Simulation summary

When Pca2₁ HfO₂ with 3.12% Ba on cation sites, compensated by vacancies on 1.56% of O sites (no applied stress, one SQS realization with cell contents Hf₃₁BaO₆₃) is calculated with DFT-LDA (remark: not checked against measurements), the calculated band gap (counting any defect levels) is 3.90 eV.
We ran DFT-LDA on a (001)-oriented TiO₂/ZrO₂ superlattice in the rutile structure (1 and 3 cation planes in turn, stress-free, space group Cmmm) (remark: not checked against measurements) and found that its calculated band gap is 2.62 eV.
When wurtzite-type AlN with ytterbium substituted on 33.3% of the cation sites (no applied stress, one SQS realization with cell contents Al₃₂Yb₁₆N₄₈) is calculated with HSE06 on r2SCAN+rVV10 geometries (remark: this method missed its lab check; 4f levels left out), the calculated band gap (counting any defect levels) is 4.19 eV.
We ran GGA-PBEsol on anatase TiO₂ co-doped with 1 Sc and 1 Ta on Ti sites per 8 formula units (lowest-energy config. found, stress = 0, SG P-42m) (remark: not checked against measurements) and found that its calculated band gap is 2.12 eV.
We ran r2SCAN+rVV10 on wurtzite-type GaN with lanthanum substituted on 8.33% of the cation sites (film orientation (0001), +2% biaxial strain, Ga₄₄La₄N₄₈ simulation cell, one quasi-random structure) (remark: the same calculation in HSE06 missed its lab check) and found that its calculated band gap (counting any defect levels) is 1.79 eV.
When a stack of MoSe2, WSe2 and WSe2 (bottom to top) in AbA BcB CbC stacking (sites lettered from the bottom, anions in capitals, strained to a common lattice) is calculated with rev-vdW-DF2 (remark: not checked against measurements), the calculated band gap is 1.05 eV.
When layered hexagonal (held flat) GaN with Sc on 16.7% of the cation sites, with the dopants filling adjacent basal planes in turn (stress-free, Ga40Sc8N48 cell) is calculated with HSE06 on r2SCAN+rVV10 geometries (remark: this method missed its lab check), the calculated band gap (counting any defect levels) is 2.50 eV.
When the (010) 180° DW in polar Pca21-phase ZrO₂ (with the tetragonal pattern reversed and the polar layers shifted by half a cell) is calculated with HSE06 on r2SCAN+rVV10 geometries (remark: not checked against measurements), the calculated band gap (of a single domain, on the supercell's k-mesh) is 5.53 eV, the calculated band gap (with the walls, on the supercell's k-mesh) is 5.02 eV, the valence band edge relative to a single domain's is 0.39 eV and the conduction band edge relative to a single domain's is -0.13 eV.
When Hf₀.₅Zr₀.₅O₂ in the tetragonal P42/nmc structure with Al replacing 3.12% of the cations and F replacing 1.56% of the anions (no applied stress, one SQS realization with cell contents Zr₁₆Hf₁₅AlO₆₃F) is calculated with GGA-PBEsol (remark: not checked against measurements), the calculated band gap (counting any defect levels) is 4.21 eV.
When monolayer PtSe₂ supported by a polar CuInP₂Se₆ monolayer (PtSe₂ on the polar layer's Cu-free face, √3×√3 on 1×1 cells twisted by 30°, polar layer strained to fit with its dipole pointing away from the interface) is calculated with HSE06 on r2SCAN+rVV10 geometries (remark: not checked against measurements), the calculated band gap is 1.69 eV.
When polar orthorhombic (Pca21) HfO2 with Ca on 6.25% of the cation sites and compensating vacancies on 3.12% of the O sites ((001) film at +2% biaxial strain, one quasi-random Hf30Ca2O62 cell) is calculated with r2SCAN meta-GGA (remark: not checked against measurements), the calculated band gap (counting any defect levels) is 4.06 eV.
We ran HSE06 hybrid DFT on wurtzite-type Al₀.₈₃Sc₀.₁₇N with lutetium substituted on 12.5% of the cation sites (no applied stress, one SQS realization with cell contents Al₃₄Sc₈Lu₆N₄₈) (remark: this method missed its lab check) and found that its calculated band gap (counting any defect levels) is 4.68 eV.
When α-PbO2-type TiO2 with 1 Ga for Ti and 1 Sb for Ti in 8 formula units (lowest arrangement found, stress-free, space group C2) is calculated with HSE06 on r2SCAN+rVV10 geometries (remark: not checked against measurements; the α-PbO2-type cell's phonons weren't tested), the calculated band gap is 3.88 eV.
We ran r2SCAN meta-GGA on an NbOI2-type monolayer of NbOCl2 (at +2% strain along the metal-oxygen chain axis with the other axis held, relaxed from a polar start) (remark: not checked against measurements) and found that its calculated band gap is 1.31 eV.
We ran GGA-PBEsol on tetragonal (P42/nmc) Hf0.5Zr0.5O2 with Y on 6.25% of the cation sites and compensating vacancies on 1.56% of the O sites (clamped to the polar phase's (111) plane at 0% biaxial strain, in its own lowest orientation, one quasi-random Hf15Zr15Y2O63 cell) (remark: not checked against measurements) and found that its calculated band gap (counting any defect levels) is 4.15 eV.
When tetragonal (P42/nmc) HfO₂ co-doped with Gd on 6.25% and Ti on 3.12% of the cation sites, with compensating vacancies on 1.56% of the O sites (no applied stress, one SQS realization with cell contents Hf₂₉Gd₂TiO₆₃) is calculated with HSE06 hybrid DFT (remark: not checked against measurements; the tetragonal cell is distorted, and is tetragonal only on average; 4f levels left out), the calculated band gap (counting any defect levels) is 5.46 eV.
We ran DD-PBE0 on r2SCAN+rVV10 geometries on anatase TiO2 with 4 Y for Ti and 2 O vacancies in 8 formula units (lowest arrangement found, stress-free, space group C2/c) (remark: not checked against measurements; the anatase cell is probably only metastable; the anatase cell is partly reconstructed) and found that its calculated band gap is 6.39 eV.
We ran HSE06 on r2SCAN+rVV10 geometries on antipolar orthorhombic (Pbca) ZrO2 with Gd on 18.8% of the cation sites and compensating vacancies on 4.69% of the O sites (stress-free, one quasi-random Zr26Gd6O61 cell) (remark: not checked against measurements; the antipolar phase is strongly distorted; a more distorted form of the stress-free antipolar phase is lower; 4f levels left out) and found that its calculated band gap (counting any defect levels) is 4.96 eV.
We ran HSE06 on r2SCAN+rVV10 geometries on the 180° domain wall parallel to (10-10) in LiI (wurtzite, P6_3mc) ((10-10) inversion domain boundary, IDB* structure, εxx = εyy = -3% with z ∥ c) (remark: not checked against measurements; small changes of the gap are unreliable) and found that its calculated band gap (of a single domain, on the supercell's k-mesh) is 5.38 eV, its calculated band gap (with the walls, on the supercell's k-mesh) is 5.38 eV, its valence band edge relative to a single domain's is 0.02 eV and its conduction band edge relative to a single domain's is 0.01 eV.
We ran r2SCAN meta-GGA on antipolar orthorhombic (Pbca) HfO2 with Sc on 12.5% of the cation sites and Ta on 12.5% of the cation sites (stress-free, one quasi-random Hf24Sc4Ta4O64 cell) (remark: not checked against measurements) and found that its calculated band gap (counting any defect levels) is 4.06 eV.
When polar orthorhombic Hf₀.₅Zr₀.₅O₂ with Ti substituting for 9.38% of the cations (no applied stress, one SQS realization with cell contents Zr₁₅Hf₁₄Ti₃O₆₄) is calculated with HSE06 hybrid DFT (remark: not checked against measurements), the calculated band gap (counting any defect levels) is 4.85 eV.
When Ca-substituted wurtzite Al₀.₇₅Sc₀.₂₅N, 12.5% on cation sites, with 4.17% of N sites vacant to compensate (zero external stress, single Al₃₀Sc₁₂Ca₆N₄₆ SQS cell, concerted ferroelectric switching via layered hexagonal geometry) is calculated with HSE06 on r2SCAN+rVV10 geometries (remark: includes an atom's hop to another site), the calculated band gap (at the transition state) is 1.28 eV.
We ran HSE06 hybrid DFT on La-doped wurtzite AlN with La on 25% of cation sites, confined to alternate (0001) planes (Al₃₆La₁₂N₄₈ supercell, zero stress) (remark: this method missed its lab check) and found that its calculated band gap (counting any defect levels) is 2.72 eV.
When Mg-Ti co-doped h-BN-like GaN (25% Mg, 25% Ti of cation sites), constrained to be planar (no applied stress, one SQS realization with cell contents Ga₂₄Mg₁₂Ti₁₂N₄₈) is calculated with HSE06 on r2SCAN+rVV10 geometries (remark: this method missed its lab check), the calculated band gap (counting any defect levels) is 2.05 eV.
We ran r2SCAN meta-GGA on Be-doped monoclinic HfO₂ (P21/c) with Be on 3.12% of cation sites and charge-compensating vacancies on 1.56% of O sites (epitaxial constraint: polar phase (001), biaxial strain +2%, orientation of lowest energy for this phase, 1 SQS, Hf₃₁BeO₆₃) (remark: not checked against measurements) and found that its calculated band gap (counting any defect levels) is 4.31 eV.
We ran HSE06 hybrid DFT on tetragonal (P42/nmc) ZrO₂ co-doped with Gd on 12.5% and Ti on 6.25% of the cation sites, with compensating vacancies on 3.12% of the O sites (no applied stress, one SQS realization with cell contents Zr₂₆Gd₄Ti₂O₆₂) (remark: not checked against measurements; the tetragonal cell is distorted, and is tetragonal only on average; 4f levels left out) and found that its calculated band gap (counting any defect levels) is 5.05 eV.
We ran HSE06 on r2SCAN+rVV10 geometries on wurtzite-type Al₀.₈₃Sc₀.₁₇N with gadolinium substituted on 8.33% of the cation sites (zero stress, single Al₃₆Sc₈Gd₄N₄₈ SQS, lowest-energy unconstrained switching path found, 48 f.u. reversed) (remark: 4f levels left out) and found that its calculated band gap (at the transition state) is 3.91 eV.
When polar orthorhombic ZrO₂ with Ti substituting for 6.25% of the cations (epitaxial constraint: polar phase (111), biaxial strain +2%, orientation of lowest energy for this phase, 1 SQS, Zr₃₀Ti₂O₆₄) is calculated with HSE06 on r2SCAN+rVV10 geometries (remark: not checked against measurements), the calculated band gap (counting any defect levels) is 4.72 eV.
We ran HSE06 on r2SCAN+rVV10 geometries on bulk tetragonal (P4mm) PbTiO3 (stress-free) (remark: not checked against measurements) and found that its calculated band gap is 2.94 eV.
We ran HSE06 on r2SCAN+rVV10 geometries on Y–Ce co-doped polar o-phase ZrO₂ (Pca2_1) with Y on 12.5% and Ce on 6.25% of cation sites, compensated by vacancies on 3.12% of O sites (no applied stress, one SQS realization with cell contents Zr₂₆Y₄Ce₂O₆₂) (remark: not checked against measurements; the polar phase is strongly distorted) and found that its calculated band gap (counting any defect levels) is 3.58 eV.
We ran HSE06 on r2SCAN+rVV10 geometries on α-PbO₂-type TiO₂ co-doped with 1 Ba on Ti sites and 2 F on O sites in 8 formula units (relaxed to zero stress, lowest-energy configuration sampled, SG P1) (remark: not checked against measurements; the α-PbO2-type cell is partly reconstructed; the α-PbO2-type cell's phonons weren't tested) and found that its calculated band gap is 3.85 eV.
We ran r2SCAN+rVV10//rev-vdW-DF2 on iridium tetrafluoride (space group Fdd2, orthorhombic) (remark: open d shells are described poorly without a U; on a k-mesh that can miss the band edges) and found that its calculated band gap is 0.30 eV.